Simulation summary

Calculations on ordered Mg0.5Zn0.5O (space group #160) (P = 2.5 GPa) with rigid-ion Morse (force field) yield an atomic volume of 11.7 Å3/atom.

With r²SCAN, we obtain for AlCoIrNi (space group #47) a total magnetic moment per atom of 0.58 Bohr magnetons per atom.

Calculations on LaSc2NO2 (space group P-3m1) with GGA-PBEsol yield a min. optical phonon freq. at Γ (imag. as negative) of 128.0 1/cm, an ab-plane electron-phonon resistivity at room temperature of 10.16 micro-ohm cm, a phonon-limited resistivity along the c axis at room temperature of 17.24 micro-ohm cm, a total EPC strength λ of 0.205 and an electron MFP at room temperature of 16.88 nm.

Calculations on Cd5SSe3Te (space group #160) (P = 8 GPa) with Stillinger-Weber (force field) yield a min. optical phonon freq. at Γ (imag. as negative) of 39.40 1/cm.

With BLYP, we obtain for Sr3GeO5 (space group #215) a min. optical phonon freq. at Γ (imag. as negative) of 104.2 1/cm, a mean high-frequency relative permittivity of 3.369, an isotropically averaged refractive index n(λ → ∞) of 1.836 and a birefringence (n_e − n_o) of 0.000.

With vdW-DF3-opt2, we obtain for Hg3Sb2AsP3 (space group #8) a density of states within about 0.4 eV of the Fermi energy of 0.109 states/eV per atom.

With LDA, we obtain for Zr3Co6Al2In (space group #71) a total magnetic moment per atom of 0.21 Bohr magnetons per atom.

With GGA-PBEsol, we obtain for ScZr4Tl (space group #65) a min. optical phonon freq. at Γ (imag. as negative) of 80.96 1/cm.